AuAlSe2 (P42/m) / r2SCAN+rVV10 / V$_{zz}$(Au) -49.0 ×10²¹ V/m² / (V$_{xx}$ − V$_{yy}$)/V$_{zz}$ at the Au site 0.19 / magnitude of the Au quadrupole coupling constant 648 MHz / position of the highest-frequency peak in the gold NQR spectrum 326 MHz
Na$_{5}$AuO$_{3}$ (C2/m, #12) / DFT-r2SCAN / V$_{zz}$(Au) -55.7 ×10²¹ V/m² / (V$_{xx}$ − V$_{yy}$)/V$_{zz}$ at the Au site 0.09 / magnitude of the Au quadrupole coupling constant 736 MHz / position of the highest-frequency peak in the gold NQR spectrum 369 MHz